{"formula": "LiLuSn", "sg": "P63mc, #186", "xc": "r²SCAN", "unit-cell parameter a [Å]": 9.231, "cell length c [Å]": 7.096}